DFT results

* SrPt$_{2}$B(11-20) surface [No. 180]: r2SCAN surface energy γ 1.0 J/m2
* ZrCo6Ge6 [P6/mmm], (11-21) surface, no spin: r2SCAN surface energy γ 1.9 J/m2
* ZrTi$_{2}$O$_{6}$(010) surface [No. 1]: r²SCAN+U surface energy γ 1.1 J/m2
* gallium(II) oxide(121) surface [No. 44]: r2SCAN surface energy γ 1.1 J/m2